Computed values

GGA-PBEsol gives wurtzite-structure GaN with 8.33% of its cation sites occupied by Y ((0001) film under -3% biaxial strain, one quasirandom Ga44Y4N48 supercell, lowest of the unconstrained polarization-reversal paths found, 48 f.u. reversed) (remark: not checked against measurements) a switching barrier of 102.5 meV per formula unit. DFT-LDA gives Pca2₁ HfO2 with 6.25% Sc on cation sites and 3.12% F on anion sites (fully relaxed, one Hf30Sc2O62F2 SQS, uniform switching through the tetragonal P4_2/nmc structure) (remark: not checked against measurements) a switching barrier of 79.6 meV per formula unit, an energy of the reversed state relative to the start, with the dopants left in place of 6.6 meV per formula unit and a spontaneous polarization (half the charge switched along c) of 54.0 μC/cm². DFT-LDA predicts that wurtzite-structure AlN with 66.7% of its cation sites occupied by Ga (unstressed, one Ga32Al16N48 SQS, uniform polarity inversion across the flat-layer hexagonal state) (remark: not checked against measurements) has a switching barrier of 419.3 meV per formula unit and an energy of the reversed state relative to the start, with the dopants left in place of 0.0 meV per formula unit. HSE06 on r²SCAN+rVV10 geometries predicts that polar orthorhombic ZrO2 with C substituting for 3.12% of the cations (no applied stress, one quasirandom Zr31CO64 supercell, single-domain homogeneous reversal, Pbcm-mediated, O crossing from one side of the cation planes to the other) (remark: not checked against measurements) has a switching barrier of 222.9 meV per formula unit.